cubic ZnS (F-43m) with In on 1.56% of the Zn sites (4.0×10²⁰ cm⁻³), periodic array of neutral dopants, at the undoped r2SCAN lattice, no spin-orbit coupling
functional: LAK on r2SCAN geometries
remark: not checked against measurements
calculated mean energy of the majority-spin In s level in the gap above the valence band edge: 2.71 eV
calculated E − EV at the bottom of the majority-spin In s gap level: 2.56 eV
calculated upper edge of the majority-spin In s in-gap level relative to the VBM: 2.74 eV
majority-spin in-gap In s level occupation: 100 %
on-site In contribution to the majority-channel In s state in the forbidden gap: 43 %

gas-phase ligand exchange Ta((CH3)3CN)(N(CH3)2)3 + SiH2I2 → Ta((CH3)3CN)(N(CH3)2)2I + SiH2IN(CH3)2
functional: PW6B95-D3(BJ)//ωB97X-D3(BJ)
remark: not checked against measurements; a far lower saddle may exist
singlet TS enthalpy at 298 K with respect to the isolated reactants (step 2 of 2): -31.0 kJ/mol

the reaction SiH4* → SiH3* + H* on Ni/Si-terminated NiSi(111) precovered with 1.7 CH2CHCH2 per nm², 1.16 nm² cell
functional: r2SCAN+rVV10//rev-vdW-DF2
remark: the same calculation in rev-vdW-DF2 missed its lab check on clean surfaces' barriers; it may split as it lands
intrinsic activation energy of the surface step, from the adsorbed reactant: 0.11 eV

HfO4Zr (space group Pc, no. 7), carbon-for-oxygen substitution, O position, neighbour shell 2 Hf + 2 Zr averaging 2.19 Å, spin moment 0 μB at q = +4, 1 μB at q = +3, metastable at q = +4
functional: HISS + one-dimensional multiphonon theory with HSE06 coupling
remark: it has rearranged away from the named sites; the host also self-traps holes; the repulsion is overstated; depends on where the coupling is taken; such values missed their lab check badly, and real capture can be far faster
direct MPE hole capture cross section at 300 K (initial charge +3): 4.1e-22 cm²

bare alpha-Al2O3 (0001), surface Al atom (bonded to 3 O, and to Co of the adsorbate; 0.4 Å above the adsorbate-free surface's top heavy atom) beside the adsorbed product of the step CCTBA → CO* + C11H10Co2O5* (CCTBA dissociates at its Co-C bond), surface concentration Γ = 0.73 nm⁻²
functional: PBEsol ΔSCF on r2SCAN+rVV10 geometries
remark: its lab check passed, but had no case like this; the product may have lower forms
Al 2p3/2 chemical shift referenced to the substrate's own Al 2p3/2 line: -0.37 eV

gaseous Co(CO)2(NO)(PMe3), name: dicarbonyl(nitrosyl)(trimethylphosphine)cobalt
functional: binary-encounter-Bethe (BEB) theory on Hartree-Fock orbitals with an ωB97M-V threshold
remark: not checked against measurements; its ionization threshold is unsure; spin-contaminated
electron-impact total ionization cross section (TICS) at 50 eV: 18.8 Å²
electron-impact total ionization cross section (TICS) at 70 eV: 20.9 Å²
electron-impact total ionization cross section (TICS) at 100 eV: 21.3 Å²
electron-impact total ionization cross section (TICS) at 200 eV: 18.2 Å²
electron-impact total ionization cross section (TICS) at 500 eV: 11.4 Å²
electron-impact total ionization cross section (TICS) at 1000 eV: 7.12 Å²

indium zinc oxide (amorphous, 5 In per 1 Zn), In atom (neighbours O at 2.02, 2.08, 2.13, 2.14 and 2.27 Å; nearest metal Zn at 3.02 Å; 1.92 Å from the defect) at an O vacancy (charge +2; the missing O was bonded to 3 In; nearest metals In at 1.9 Å, In at 2.1 Å, In at 3.0 Å, In at 3.6 Å and In at 3.7 Å)
functional: HSE06 on r2SCAN geometries
remark: such values missed their lab check, which had only other elements; a learned potential made the glass; includes a lasting rearrangement of the glass
¹¹⁵In NQCC (C_Q): -211 MHz
electric field gradient asymmetry parameter: 0.51

Al(hfac)I2 adsorbed on Al/Cu-terminated θ-CuAl2(101), hfac: hexafluoroacetylacetonate
functional: optB88-vdW//rev-vdW-DF2
remark: the same calculation in rev-vdW-DF2 missed its lab check; some starts fell apart, so it may be short-lived
adsorption energy E_ads (negative = bound): -2.06 eV
formation energy w.r.t. solid Al and HI, H2O, CH4, HF and H2 gases: 3.51 eV

MgAl2O4 (space group Fd-3m), spinel structure, in tension along [111], other stresses relaxed
functional: r2SCAN
minimum phonon frequency over q-points commensurate with a small supercell at a tensile strain of 17.5% (excluding acoustic modes at Γ, imaginary given as negative): 2.43 THz

HfO2(-111) (monoclinic, hydroxylated, 2.3 terminal OH nm⁻² + 2.3 bridging OH nm⁻²), surface O atom (bonded to Hf, and to Si of the adsorbate; accepting an H bond from O; level with the adsorbate-free surface's top heavy atom) beside the adsorbed product of the step O-SiH2(NEt2)* + H2O → O-SiH2(OH)* + HNEt2 (earlier: SiH2(NEt2)2 binds at O-H and loses NEt2 as HNEt2), surface concentration Γ = 0.76 nm⁻²
functional: HSE06 ΔSCF on r2SCAN+rVV10 geometries
remark: its lab check passed, but had no case like this; the product may have lower forms
binding energy Eb of the oxygen 1s level with respect to the vacuum level of the surface without adsorbates (calibrated to one measured line): 535.28 eV
O 1s chemical shift referenced to the substrate's own O 1s line: 0.09 eV

interstitial Mo atom in amorphous hydrogenated silicon nitride, a-SiN:H, containing 20 at.% H, charge state 0, averaged over cells
functional: HSE06 on r2SCAN geometries
remark: not checked against measurements; the glass is a bond-switching model; a lower path may be missing; the glass settles at the lowest site, which raises the barrier; may be too low, as a lower state was found
effective migration barrier over 10 Å, measured from the lowest site: 3.29 eV

an O vacancy near the interface of amorphous HfO2 on amorphous SiO2 (model 2), 0.6 Å into the amorphous SiO2 from interface 1, total charge 0, reaction: the O vacancy + H2 → 2 H on its cations
functional: HSE06
remark: one path at one site in one model; the bonds that change differ from those named; not checked against measurements
energy barrier from the initial state to the transition state: 2.20 eV
activation energy of the reverse reaction: 2.57 eV
energy of reaction (final minus initial state): -0.37 eV